ferroelectric Pca2_1 Hf0.5Zr0.5O2(001) film sandwiched between W(110) electrodes under short-circuit conditions, 8 cation planes thick, ordered alloy, bcc W strained to fit the film, abrupt single-domain model, polarization counted from cubic fluorite, with 1 O added for each outermost cation at its top interface, polarized toward the top interface / RPBE on r2SCAN+rVV10 geometries (remark: not checked against measurements) / out-of-plane electric field in the film (negative when opposite to the polarization) -0.3 MV/cm